Q: What does LAK on r2SCAN geometries give for a Ga atom (with a share of the trapped electrons; neighbours O at 1.84, 1.89 and 1.92 Å; nearest metal In at 2.62 Å; 3.68 Å from the defect) at interstitial H (charge -1; as a hydroxyl; nearest metals Ga at 2.4 Å, Zn at 2.5 Å, In at 2.5 Å, Zn at 3.0 Å and In at 3.0 Å) in amorphous InGaZnO4 of low density (4.75 g/cm³) (remark: such values missed their lab check; a learned potential made the glass; it may ionize in a larger cell; metals trap two of the electrons, and in HSE06 such forms are almost never as stable as charge +1)?
A: The quadrupole coupling C_Q of ⁷¹Ga is 18.2 MHz and the field-gradient asymmetry η is 0.57.